Calculated properties

We ran r2SCAN meta-GGA on the P_Al defect at the Σ9 (221)[1-10] symmetric tilt GB in CsCl-type NiAl (solute coverage of 1.35 nm⁻²) (remark: not checked against measurements; a lower structure may exist) and found that its E_seg (best site, relative to the matching site in bulk NiAl, negative if bound) is -1.03 eV.